Simulation summary

amorphous SiO2/largely crystalline HfO2 with an oxide layer of 50% Ce and 50% Po / r2SCAN (remark: a learned potential made the glass) / thickness increase: 3.074 Å / E_form per cation w.r.t. crystalline oxide: 0.263 eV
amorphous SiO2/largely crystalline HfO2 with a layer of Po-Zr oxide containing 50% Po and 50% Zr / r2SCAN (remark: a learned potential made the glass) / thickness increase: 2.879 Å / E_form per cation w.r.t. crystalline oxide: 0.107 eV